| crystal | symmetry | method | ionization energy [eV] |
|---|---|---|---|
| BiCdSbO6 (0001) | P312, trigonal | r2SCAN | 7.64 |